1. barium magnesium oxide (BaMg<sub>2</sub>O<sub>3</sub>) (Immm, No. 71): PBEsol bulk modulus 115 GPa
2. magnesium scandium selenide (MgScSe<sub>2</sub>) (R-3m, No. 166): HSE06 bulk modulus 75 GPa
3. barium calcium telluride (Ba<sub>2</sub>CaTe<sub>3</sub>) (P-3m1, No. 164): PET-OMAD-S (machine-learned potential) bulk modulus 34 GPa
4. intermetallic Mg<sub>4</sub>Au<sub>4</sub>Al<sub>3</sub>Ga (P-43m, No. 215): PET-OMAD-S (machine-learned potential) bulk modulus 74 GPa
5. CaMgAgAlS<sub>4</sub> (I-4, No. 82): PET-OMAD-S+D3(BJ) (machine-learned potential) bulk modulus 61 GPa
6. Al3InGa2As2P4 (C2): PBEsol bulk modulus 77 GPa
7. Sc<sub>2</sub>S<sub>2</sub>Se (Immm, No. 71): PET-OMat-S+D3(BJ) (machine-learned potential) bulk modulus 56 GPa
8. scandium sulfide (Sc<sub>3</sub>S<sub>4</sub>) (C2/m, No. 12): PBEsol bulk modulus 70 GPa